the gas-phase ion-pair formation e⁻ + Sb(NMe2) → Sb⁻ + NMe2⁺ + e⁻ was studied in PBE0-D3(BJ)//ωB97X-D3(BJ) (remark: not checked against measurements; a ground state's spin is unsure; the ion is taken intact, though it has a lower isomer), where its thermodynamic threshold (T = 0 K) equals 9.49 eV.
The carbon self-interstitial in 4H-SiC (space group #186) (4H polytype, charge +1, spin 1/2, about C1 symmetry, nucleus: C with 1 C at 1.31 Å and 2 Si at 1.82 to 1.83 Å, part of the defect and with the most spin) was studied in HSE, where its A(¹³C) principal value (smallest in magnitude) equals -12.8 MHz, its middle principal component of the carbon-13 HFC tensor (ordered by magnitude) equals -17.7 MHz, its largest-magnitude principal component of the carbon-13 HFC tensor equals 123 MHz and its core-polarization contribution to the ¹³C isotropic hyperfine coupling constant equals -50.8 MHz.
A C atom (in C2H5; bonded to 3 H and C) of reacted GaEt3 (split into C4H10Ga (on Al and O) and C2H5 (on Al)) on bare α-Al2O3(0001) (coverage 0.73 per nm²) was studied in PBEsol ΔSCF on r²SCAN+rVV10 geometries (remark: not checked against measurements; other products may be lower), where its carbon 1s core-electron binding energy shift (ΔCEBE) relative to the C site bonded to 3 H and one C in gaseous Ga(C2H5)3 equals -1.18 eV.
An O atom (bonded to 1 In, 1 Ga and 1 Zn; 3.29 Å from the defect) at an O vacancy holding one H (charge -1; as H on metal; the missing O was bonded to 1 In, 1 Ga and 1 Zn; nearest metals Ga at 1.7 Å, In at 2.1 Å, Zn at 2.5 Å, Ga at 2.9 Å and Ga at 3.1 Å) in amorphous InGaZnO_x (In/Ga/Zn molar ratio 1/2/1) was studied in HSE06 on r²SCAN geometries (remark: such values missed their lab check; a learned potential made the glass; it may ionize in a larger cell; metals trap two of the electrons, and in HSE06 such forms are almost never as stable as charge +1), where its electric quadrupole coupling constant C_Q of the O-17 nucleus equals 5.67 MHz.
Bis(cyclopentadienyl)ruthenium adsorbed on dimerized Si(100)-(2×1) surface saturated with one H atom per dimer atom (slab cell with a surface area of 1.18 nm²) was studied in transition-state theory on r²SCAN+rVV10 (remark: not checked against measurements), where its molecular desorption activation energy from the local Arrhenius slope at 250 °C equals 0.45 eV, its log10 A (s⁻¹), molecular desorption, 250 °C equals 16.3, its lg(k<sub>des</sub>/s⁻¹), molecular desorption, T = 150 °C equals 10.9, its lg(k<sub>des</sub>/s⁻¹), molecular desorption, T = 250 °C equals 11.9, its lg(k<sub>des</sub>/s⁻¹), molecular desorption, T = 350 °C equals 12.6 and its lg(k<sub>des</sub>/s⁻¹), molecular desorption, T = 450 °C equals 13.1.
Within r²SCAN + SOC, orthorhombic Lu<sub>4</sub>Ni<sub>13</sub>C<sub>4</sub> (space group #65) (r2SCAN-relaxed structure, c < a < b) is found to have a ballistic conductance per unit area across the (001) plane of 0.256 ×10¹⁵ S/m², a ballistic conductance per unit area across the (100) plane of 0.278 ×10¹⁵ S/m², a ballistic conductance per unit area across the (010) plane of 0.280 ×10¹⁵ S/m², a ballistic conductance per unit area across the (110) plane of 0.300 ×10¹⁵ S/m², a ballistic conductance per unit area across the (101) plane of 0.263 ×10¹⁵ S/m² and a ballistic conductance per unit area across the (011) plane of 0.269 ×10¹⁵ S/m².
Within GGA-PBEsol, a magnesium dopant on a zirconium site in monoclinic ZrO<sub>2</sub> (space group #14) (charge state -2) is found to have a d(Mg–O) for the 4th nearest O atom of 2.19 Å, a Mg–O stretching force constant for the 4th nearest O atom of -0.1 eV/Å², a d(Mg–O) for the 5th nearest O atom of 2.25 Å, a Mg–O stretching force constant for the 5th nearest O atom of -0.6 eV/Å², a d(Mg–O) for the 6th nearest O atom of 2.25 Å and a Mg–O stretching force constant for the 6th nearest O atom of -0.9 eV/Å².
Within rev-vdW-DF2//r²SCAN+rVV10, the reaction Cl* + H* → HCl(g) (recombinative desorption) at neighbouring atoms of two dimers in one row (Si-Cl and Si-H) on otherwise clean Si(001)-2×1 with one As atom as the first atom's dimer partner (lateral cell area of 2.36 nm²) (remark: not checked against measurements) is found to have a ΔE<sub>rxn</sub> (separated products) of 2.74 eV, a reaction energy to the adsorbed products, before desorption of 2.77 eV and a desorption energy of the volatile product of -0.03 eV.
Within ωB97M-V//ωB97X-D3(BJ), the reaction SiCl(g) + e⁻ → Si⁺(g) + Cl⁻(g) + e⁻ (remark: not checked against measurements) is found to have a thermodynamic threshold (T = 0 K) of 8.78 eV.
adsorbed Ru cluster of size n = 4 on Ag(111) (lowest total energy among the structures sampled, no cluster-surface reaction) was studied in r²SCAN+rVV10 (remark: this method missed its lab check; its magnetic state differs between methods), where its average adatom–adatom binding energy per atom of the cluster, isolated-adatom reference (positive = attractive) equals 1.56 eV, its detachment energy of one atom to an isolated adatom equals 2.35 eV, its E<sub>form</sub> per atom (vs. bulk metal) equals 2.43 eV, its binding energy per atom relative to free atoms (positive = bound) equals 4.24 eV and its fragmentation energy into adsorbed clusters of 2 and 2 atoms equals 2.79 eV.
rutile TiO2 with 1 Ca for Ti and 2 F for O in 8 formula units (lowest arrangement found, stress-free, space group P1, the ideal rutile cell's axes a ≤ b) was studied in DFT-LDA (remark: not checked against measurements; the cell is polar, so this may be a frozen ferroelectric's response; undoped rutile TiO2 comes out much too soft; includes local shifts around the defects), where its ionic polarization calculated from formal charges equals 15.7 μC cm⁻².
hexagonal GaN (P63mc) in which Be substitutes for 2.08% of the Ga (dopant concentration 9.2×10²⁰ cm⁻³) (periodic charge-neutral doping, pristine r2SCAN lattice constants, SOC not included) was studied in r²SCAN (remark: not checked against measurements), where its Fermi level position below the valence band maximum equals 0.127 eV and its E<sub>C</sub> − E<sub>F</sub> equals 2.460 eV.
An N atom (bonded to 2 C and Zr; one of 2 alike) of intact adsorbed Zr(NMe2)4 on pristine iridium (111) substrate (adsorbed at an areal density of 0.98/nm²) was studied in RPBE ΔSCF on r²SCAN+rVV10 geometries (remark: not checked against measurements), where its N 1s XPS chemical shift vs. N bonded to 2 C and Zr in gas-phase Zr[N(CH3)2]4 (adsorbate-free surface work function added) equals -0.02 eV.
Within ωB97M-V/SMD//B3LYP-D4, the first transition state in the aqueous cleavage of the Si-N bond of Si(NH2)3-NH2 (a cluster model of silicon nitride) by HF2⁻ with NH4⁺ (3 further explicit waters, etchant at 1 mol/L, its parts already together, associative path; at this point: Si-F forms) is found to have a Wiberg bond order between the central Si and the leaving N of 0.88, an IAO partial charge of the central Si of 1.75 e, an IAO charge q(N) of the leaving atom of -1.03 e and a Wiberg index of the developing Si···F bond of 0.15.
A C atom (bonded to O and Mo, and to 3 W of the surface; one of 3 alike) of intact adsorbed Mo(CO)6 on pristine tungsten (110) substrate (adsorbed at an areal density of 0.88/nm²) was studied in r²SCAN on r²SCAN+rVV10 geometries (remark: at best metastable, as a reacted form is lower), where its ground-state QTAIM charge of C equals -0.34 e, its C Bader charge (core-hole state, incl. hole charge) equals -0.81 e, its screening electrons gained by the adsorbate with the core hole (Bader count, which overstates charge transfer) equals 1.05 and its spread of initial-state C 1s binding-energy shifts over like sites (maximum minus minimum) equals 0.06 eV.
The reaction O-H* + CoCp2 → O-Co(C5H5)* + CpH (CoCp2 = bis(cyclopentadienyl)cobalt) on amorphous SiO<sub>2</sub> surface with an OH density of 4.1 nm⁻² (supercell area 1.45 nm², p<sub>gas</sub> = 10 Pa) was studied in transition-state theory on optB88-vdW//r²SCAN+rVV10 (remark: r2SCAN+rVV10 missed its lab check on sticking probabilities; a spin crossing wasn't calculated; one patch of a glass that a learned potential made; other bonds change too; the slab has a lower form), where its E<sub>a</sub>(from adsorbed state, 250 °C) in the Arrhenius rate law equals 0.71 eV, its base-10 logarithm of the unimolecular rate constant from the adsorbed state in s⁻¹ at 250 °C equals 5.2, its log10 of the backward rate constant (s⁻¹) at 250 °C equals 8.0 and its log10 of the reaction probability at 250 °C equals -5.6.
Within HSE, chlorine at an interstitial site in monoclinic GaAl<sub>7</sub>N<sub>8</sub> (space group #8) (ordered phase of the alloy) (remark: a lower state may be missing; this method missed its lab check) is found to have a highest stable charge q of 1 e and a lowest stable net charge of -1 e.
CaPd2P2 (space group I4/mmm) (r2SCAN structure) was studied in r²SCAN + SOC, where its ballistic conductance per unit area across the (001) plane equals 0.655 ×10¹⁵ S/m², its ballistic conductance per unit area across the (100) plane equals 0.485 ×10¹⁵ S/m², its ballistic conductance per unit area across the (110) plane equals 0.497 ×10¹⁵ S/m², its ballistic conductance per unit area across the (101) plane equals 0.532 ×10¹⁵ S/m² and its ballistic conductance per unit area across the (111) plane equals 0.512 ×10¹⁵ S/m².
parallel-stacked bilayer MoS<sub>2</sub> along the AbA BcB → AbA CaC sliding path (8 GPa out-of-plane compression, bottom-to-top site notation, anions capitalized) was studied in optB86b-vdW (remark: not checked against measurements; sensitive to the choice of valence shells), where its barrier to relative in-plane translation of the layers equals 59.75 meV per unit cell, its areal sliding energy barrier equals 6.905 meV/Å^2 and its maximum interlayer shear stress equals 1890 MPa.
the second transition state in the aqueous cleavage of the Si-Si bond of Si(OH)-Si under the dimer of a nine-atom cage cut from Si(100) and capped with H (a cluster model of silicon) by F⁻ (3 further explicit waters, etchant at 1 mol/L, associative path; at this point: Si-Si breaks) was studied in ωB97M-V/SMD//B3LYP-D4, where its Wiberg bond order between the central Si and the leaving Si equals 0.15, its IAO partial charge of the central Si equals 1.10 e and its IAO charge q(Si) of the leaving atom equals -0.31 e.
Pd (single atom) / free-standing pristine 1L 1T-HfSe<sub>2</sub> was studied in RPBE on r²SCAN+rVV10 geometries (remark: the same calculation in r2SCAN+rVV10 missed its lab check; may not be converged), where its saddle-point energy for passing through, measured from the free-atom limit equals -0.62 eV.
Au adatom on a free-standing 1H-NbS<sub>2</sub> monolayer containing a single top-layer S vacancy was studied in r²SCAN+rVV10 on rev-vdW-DF2 geometries (remark: not checked against measurements; noisy, as this method makes the sheet falsely magnetic), where its ΔE‡ for downward passage through the sheet, relative to the landing site on the upper face equals 3.45 eV and its energy barrier for penetration through the sheet from below, measured from the landing site equals 3.43 eV.
the reaction CHCHCHCHC* + O* → CCHCHCHC* + OH* on the Ru(10-15) surface was studied in harmonic transition-state theory on r²SCAN+rVV10//rev-vdW-DF2 (remark: the same calculation in rev-vdW-DF2 missed its lab check on barriers), where its base-10 logarithm of the per-site forward rate constant in s⁻¹ at 200 °C and unit coverages equals -3.2, its base-10 logarithm of the per-site forward rate constant in s⁻¹ at 300 °C and unit coverages equals -0.3, its base-10 logarithm of the per-site forward rate constant in s⁻¹ at 400 °C and unit coverages equals 1.6 and its 300 °C reverse rate constant per site at unit coverages, log10(k/s⁻¹) equals -3.2.
A Zn atom (bonded to 4 O; 3.09 Å from the defect) at interstitial H (charge -1; as a hydroxyl; nearest metals Zn at 2.2 Å, Ga at 2.3 Å, Zn at 2.5 Å, Zn at 2.6 Å and Zn at 2.7 Å) in a-Ga-Zn-O (cation ratio Ga:Zn = 1:5) was studied in r²SCAN (remark: not checked against measurements; a learned potential made the glass; metals trap two of the electrons, and in HSE06 such forms are almost never as stable as charge +1; includes a lasting rearrangement of the glass; without the cell's charged background, about 0.2 eV higher per unit of positive charge; with the core hole its sign may differ), where its Zn 1s binding energy shift without final-state effects, relative to the Zn average in the defect-free film equals -0.27 eV and its initial-state Zn 1s core-level binding energy shift relative to the same atom in the defect-free structure equals 0.11 eV.